First-principles data

When KCa₅Sb₃ in P4/nmm, #129 is calculated with r²SCAN+rVV10, the volume is 33.2 Å³/atom.
When the (111) surface of TaNb in P42/mmc is calculated with r²SCAN, the work function is 3.83 eV.
We ran r²SCAN on Zr₈CoNi₃Pd₄Sn₈ in I4̄m2, #119 (remark: the magnetic order is undecided) and found that its largest atomic moment is 0.77 μB, its magnetisation is 0.02 T, its size of the spin polarisation at Fermi level is 47 % and its lead of parallel spins over the best other order is 1 meV per magnetic atom.
We ran r²SCAN+U on CrMoO₄ in P4̄2₁m, #113 and found that its density is 5.53 g/cm³ and its energy above competing phases is -14 meV/atom.
We ran r²SCAN on K2Pb2Si2O7 in P-3m1 and found that its density is 5.19 g/cm³, its energy above competing phases is -52 meV/atom and its cohesive energy is 5.14 eV/atom.
When LiCu₃ in P6₃/mmc, #194 is calculated with r²SCAN, the bulk modulus is 106 GPa.
When KNi₁₀Ge₅ in P4/m, #83 is calculated with r²SCAN, the net moment is 0.00 μB/atom.
We ran r²SCAN on a (101̄1)-oriented surface of Al₄Cr₁₀O₂₁ in R3, #146 (remark: may be polar) and found that its surface energy is 2.22 J/m2.
We ran HSE06 on NiSbAsO₆ in P312, #149 and found that its net moment is 0.00 μB/atom.
When Mg₃Al₂Ge₃As₈ in I4̄3m, #217 is calculated with PBEsol, the bulk modulus is 56 GPa.
We ran HSE06 on NaTaTe2 in P63/mmc and found that its theoretical band gap is 0.73 eV.
We ran PBEsol on a (121̄)-oriented surface of NaSr₆O₆F in P1, #1 and found that its surface energy is 0.54 J/m2.
We ran r²SCAN on SrLaSnSbO7 in Imma and found that its volume is 13.8 Å³/atom.
When Pd₂Cu₈AgAu₁₃ in Cmmm, #65 is calculated with r²SCAN, the density is 15.34 g/cm³, the energy above competing phases is 1 meV/atom, the cohesive energy is 3.69 eV/atom and the states at Fermi level is 0.23 per eV per atom.
When Co₁₃Ge₃ in Pm3̄m, #221 is calculated with r²SCAN, the theoretical band gap is 0.00 eV.
When a (100)-oriented surface of FeCoB in Ima2, #46 is calculated with r²SCAN, the surface energy is 2.91 J/m2.